Computed values

[PBE] TiTaOs2 (Pmma, No. 51): volume = 16 Å3/atom
[r2SCAN] MgIr5B4 (Cmmm, No. 65): volume = 13 Å3/atom